Computed values

1. Cu substituting for Al at the coincidence interface of NiAl(110) with Si-terminated 3C-SiC(111), one solute atom per 1.16 nm², matched at 10:14 surface cells, rotated by 10.9°, SiC strained by 1.4% and -0.6%: r2SCAN meta-GGA (remark: not checked against measurements; an idealized interface, with no sites tried inside the SiC) E_seg^FS, substitutional solute from bulk NiAl to the NiAl fracture surface (negative = bound) 0.10 eV